Computed values

compound & symmetry & functional & magnetization M [μ_B/atom] \\
\hline
AlRhZrO5 & P-1 & r²SCAN & 0.0 \\
Be$_2$Rh$_3$As & P$\bar{3}$m1 & r²SCAN & 0.0 \\
Ga$_2$SrGeN$_4$ & Cc & r²SCAN & 0.0 \\
CNF5 & P1 & r2SCAN+D4 & 0.0 \\